crystal; case; theory; remark; result
interface-adjacent O vacancy for o-Hf0.5Zr0.5O2(100) on a-Al2O3; distance from interface 2 into o-Hf0.5Zr0.5O2: 2.8 Å, site bonded to 2 hafnium and 2 zirconium atoms; DFT-HSE06; "one site in one model; this method missed its lab check"; "transition level above valence band of orthorhombic Hf0.5Zr0.5O2 (-1/-2) 5.45 eV; transition level below conduction band of orthorhombic Hf0.5Zr0.5O2 (-1/-2) 0.11 eV; transition level above valence band of amorphous Al2O3 (-1/-2) 4.92 eV; transition level below conduction band of amorphous Al2O3 (-1/-2) 0.51 eV"
complex of one oxygen vacancy and 2 hydrogen atoms near the interface of orthorhombic-phase Hf0.5Zr0.5O2(100) on amorphous SiO2; in orthorhombic Hf0.5Zr0.5O2, 5.9 Å from interface 1; DFT-HSE06; "one site in one model; the passivant doesn't stay bonded at the defect; this method missed its lab check"; transition level above valence band of orthorhombic Hf0.5Zr0.5O2 (+4/+2) 2.49 eV